DFT results

Formula, Symmetry, Case, Theory, Computed band-gap energy [eV]
Hf2Ta2S5Se3, P3m1, at 6 GPa, DFT-LDA, 0.00